With TPSS, we obtain for SiC (space group P3m1) a density of electronic states g(E) within roughly 0.4 eV on either side of the Fermi level of 0.110 states/eV per atom.
With rev-vdW-DF2, we obtain for NbN (space group Fm-3m) a density of electronic states g(E) within roughly 0.2 eV on either side of the Fermi level of 0.494 states/eV per atom.
Calculations on Ag3CuNi2Sn2 (space group P-4m2) (+1.6% biaxial strain in the (001) plane) with PBEsol yield a density of electronic states g(E) within roughly 0.2 eV on either side of the Fermi level of 0.433 states/eV per atom and a direction-averaged in-plane stress σ_ip (positive for tension) of 0.238 GPa.
Calculations on HfWSi2 (space group Pmmm) (at 3 GPa) with PBE yield a density of electronic states g(E) within roughly 0.2 eV on either side of the Fermi level of 0.532 states/eV per atom and a mean carrier speed at the Fermi energy of 5.377 10⁵ m/s.